Calculated properties

HfO2(001) (monoclinic, clean surface), O atom (in C4H10AlO; bonded to C and Al, and to Hf of the surface) of reacted AlMe2(OiPr) (split into C4H10AlO (on Hf and O) and CH3 (on Hf)), at a coverage of 0.95/nm² by r2SCAN ΔSCF on r2SCAN+rVV10 geometries (remark: not checked against measurements; the surface is metastable, as it has a lower form; other products may be lower) -> ΔBE(O 1s) vs. O bonded to C and Al in AlMe2(OiPr)(g) 0.61 eV, initial-state part of the O 1s shift (relative to O bonded to C and Al in gaseous AlMe2(OiPr)) 2.05 eV, final-state (screening) part of the O 1s shift (relative to O bonded to C and Al in gaseous AlMe2(OiPr)) -1.44 eV
α-cristobalite SiO2(101) with 4.9 single silanols per nm², Cl atom (in C6H18ClGaSbSi2; bonded to Ga; accepting an H bond from O) of the adsorbed product of the step O-GaCl2* + Sb(SiMe3)3 → O-GaCl(Sb(SiMe3)2)* + SiMe3Cl (earlier: GaCl3 monomer binds at O-H and loses Cl as HCl), coverage 0.61 per nm² by PBEsol ΔSCF on r2SCAN+rVV10 geometries (remark: its lab check passed, but had no case like this; the product may have lower forms; less sure, as electrons probably drifted into a level that the hole pulls down) -> binding energy Eb of the chlorine 2p3/2 level with respect to the vacuum level of the surface without adsorbates (calibrated to one measured line) 204.56 eV